{"compound": "wurtzite HgTe", "space_group": "P63mc", "system": "(10-10) surface, 15.9 Å film", "measured": "HgTe (F-43m): ionisation energy = 5.5 eV (photoelectric threshold)", "method": "DFT-PBEsol", "ionization potential [eV]": 4.86}